Calculations on the reaction MoOCl4 → MoOCl3* + Cl* on amorphous SiO2 with 4.1 × 10¹⁴ F atoms/cm² (cell footprint 1.45 nm², gas pressure set to 10 Pa) with transition-state theory on optB88-vdW//r2SCAN+rVV10 (remark: r2SCAN+rVV10 missed its lab check on sticking probabilities; one patch of a glass that a learned potential made; the slab has a lower form; with estimated vibrations) yield a log10 of the first-order rate constant for reaction of the adsorbed species, in s⁻¹, at 250 °C of -14.3.

Calculations on the reaction MoCl5 → MoCl4* + Cl* at a full inhibitor layer of benzoic acid (bound by PhCOOH + OH* → C7H5O2* + H2O; 4.5 per nm²), less one molecule per cell, on amorphous Al2O3 with 7.2 OH per nm² (1.11 nm² cell, gas at 10 Pa) with transition-state theory on rev-vdW-DF2//r2SCAN+rVV10 (remark: not checked against measurements; from a constrained structure, not a true saddle; one patch of a glass that a learned potential made; the slab has a lower form; with estimated vibrations) yield a log10 of the first-order rate constant for reaction of the adsorbed species, in s⁻¹, at 400 °C of 0.5.

Calculations on the reaction Y(MeCp)3 → C18H20Y* + H* (by C-H scission, on the surface's metal atoms; Y(MeCp)3 = tris(methylcyclopentadienyl)yttrium) at a full inhibitor layer of aniline (bound by aniline → C6H6N* + ½ H2; 4.5 per nm²), less one molecule per cell, on clean (100) surface of TiN (surface cell area 1.78 nm²) with rev-vdW-DF2//r2SCAN+rVV10 (remark: not checked against measurements; other bonds change too) yield a ΔE_rxn (separated reactants → adsorbed products) of 1.10 eV.

With transition-state theory on r2SCAN+rVV10, we obtain for the reaction Ni(dmap)2 → C10H23N2NiO2* + H* (by C-H scission; Ni(dmap)2 = bis(1-dimethylamino-2-propoxo)nickel) on clean Ru(0001) surface (cell footprint 1.57 nm², gas pressure set to 10 Pa) (remark: this method missed its lab check on sticking probabilities; the adsorbed molecule has a nearly broken bond; with estimated vibrations) an E_a(from adsorbed state, 250 °C) in the Arrhenius rate law of 0.37 eV, a log10 of the attempt frequency for reaction from the adsorbed state in s⁻¹ at 250 °C of 13.0 and a log10 of the first-order rate constant for reaction of the adsorbed species, in s⁻¹, at 250 °C of 9.4.